First-principles data

Formula	Space group	System	Functional	Remark	Result	experiment
rock-salt PbSe	Fm-3m	Mg substituting for Pb, 1 in 16	r2SCAN+rVV10	-	calculated largest gap near EF 0.551 eV; calculated energy separation between the highest filled and lowest empty states 0.551 eV	undoped PbSe (Fm-3m): band gap 0.27 eV (approximate)
CoLa2Ge2	C2/m	neutral La monovacancy (11-fold site), 30-atom cell, from the pure elements	DFT (r2SCAN)	-	formation energy 4.35 eV	-
(100) orthorhombic perovskite CoNaF3 surface	-	8.4 Å film	hybrid DFT (HSE06)	not the ground state	net magnetization 0.60 μB/atom	-
Co2B	I4/mcm	P at the B position, 1 in 8	SOGGA11	doubtful: it includes the strain energy of another functional's geometry	ΔE_sub -0.12 eV	-